Simulation summary

* FeCoNi2 [Pmm2], under biaxial strain of -3% in the (001) plane: DFT (PBE) magnetic moment per atom 1.3 μB/atom